formula  symmetry  system  measured  functional  remark  result
Co2 Ni1 Si6  Cmcm  -  -  DFT-LDA  doubtful: it includes the strain energy of another functional's geometry  energy relative to the I4/mmm order -3.229 meV/atom
Ag5 Cu1 Sn2  Pm  -  -  SevenNet-0 (machine-learned potential)  -  shear modulus (Hill average) 11.41 GPa; Young's modulus (Hill average) 32.64 GPa
Pt3 S2 Se4  C2/m  (001) biaxial strain, ε = -1.6%  -  PBE+D3(BJ)  -  energy relative to the unstrained cell 5.987 meV/atom; mean in-plane stress, positive in tension -3.143 GPa
Al1 O3 Sc1  P4/mbm  -  -  DFT (PBEsol)  -  hole mass (harmonic mean over directions) 0.683 m_e
Au1 Zr2  I4/mmm  -  -  DFT (r2SCAN)  without LO-TO splitting  top optical phonon 217 cm⁻¹
LiCr3O8  Pnnm  -  -  DFT (r2SCAN)  not the ground state  longest distance from Cr to its first shell of neighbours 1.968 Å
Mg6SSe3Te2  P3m1  -  -  DFT (r2SCAN)  -  volume 27.9 Å³ per atom
Au1 Mn1  Pm-3m  -  Au1 Mn1 (CsCl type, tetragonally distorted at room temperature, P4/mmm): ordered moment 4.6 μB (for Mn, extrapolated to 0 K)  BLYP  not the ground state  density of states within about 0.2 eV of the Fermi level 0.554 states/eV per atom; mean Fermi velocity 6.721 10⁵ m/s; spin polarisation near the Fermi level -44.39 %; largest spin moment on one atom 4.111 μB
As1 B3 Sb2  Imm2  (001) biaxial strain, ε = -1.5%  -  DFT (PBEsol)  -  longest distance from B to its first shell of neighbours 2.258 Å; strain normal to the (001) plane 0.911 %
pyrite-type RuTe2  -  (001) biaxial strain, ε = +3%  -  PET-OMat-S (machine-learned potential)  -  energy relative to the unstrained cell 30.51 meV/atom; mean in-plane stress, positive in tension 6.829 GPa
ordered PbGe0.5Si2.5  Cmm2  +1.6% strain along [001], no Poisson relaxation  -  DFT (PBE)  doubtful  density of states within about 0.2 eV of the Fermi level 0.080 states/eV per atom
magnesite (MgCO3)  -  -  -  GW (G0W0@PBE)  -  computed band gap 8.26 eV
Ni  Fm-3m  -  shear modulus 77 GPa (approximate), Young's modulus 207 GPa (bulk), C11 247 GPa (fcc)  DFT (r2SCAN)  -  density of states within about 0.2 eV of the Fermi level 1.222 states/eV per atom; mean Fermi velocity 3.561 10⁵ m/s; spin polarisation near the Fermi level -77.09 %; shear modulus (Hill average) 109.2 GPa; Young's modulus (Hill average) 280.8 GPa; elastic constant C11 310.3 GPa
In3PAsSb  Cm  -  -  SevenNet-0 (machine-learned potential)  -  bulk modulus 42 GPa
Ga7YP8  P3m1  -  -  MACE-MPA-0 (machine-learned potential)  -  energy of formation -0.47 eV per atom
4H-SiC  P6_3mc  (11-20) biaxial strain, ε = +0.8%  -  DFT (PBEsol)  -  strain normal to the (11-20) plane -0.269 %
ordered Ga0.5Al0.5As  P-4m2  lattice parameters set to GaAlP2 values  -  GW (G0W0@PBE)  -  computed band gap 1.76 eV
Ge1 Hf2 O8 Zr1  Amm2  -  -  DFT (PBE)  -  volume 11.3 Å³ per atom
VNbCN  R3m  -2.4% biaxial strain in the (0001) plane  -  r2SCAN+rVV10  -  computed band gap 0.00 eV
C1 In1 Nb1 Ti1  P6_3mc  -  -  SevenNet-0 (machine-learned potential)  -  volume 15.6 Å³ per atom
O3 Sc1 Y1  P6_3/mmc  uniaxial strain ε = +1.6% along [1-100]  O3 Sc1 Y1 (amorphous): band gap 6.0 eV (film)  DFT (PBE)  -  computed band gap 3.21 eV
ordered Hf0.5Ti0.5GeO4  C2/m  (010) biaxial strain, ε = +1%  -  DFT (r2SCAN)  -  lattice constant a 9.245 Å; lattice constant b 5.912 Å; lattice constant c 4.633 Å; density 6.554 g/cm³; mean distance to the nearest neighbour 1.931 Å; shortest distance from Ti to its first shell of neighbours 1.932 Å
Ge1 O6 Sc2 Ti1  R3  -  -  RPBE  -  volume 12.4 Å³ per atom
O3-NaCrO2  R-3m  on the lattice of NaMoO2  -  LDA (VWN)  -  largest spin moment on one atom 2.568 μB